WC-type zirconium monosulfide / PET-OMAD-S (machine-learned potential) / B_0: 141 GPa
L10 PdCd / DFT-PBEsol / B_0: 138 GPa
hcp elemental silver / DFT-PBEsol / B_0: 119 GPa; vs experiment: Ag (fcc, Fm-3m): bulk modulus = 100.7 GPa
Rb4Cl3F (Pm-3m) / DFT-PBEsol / B_0: 18 GPa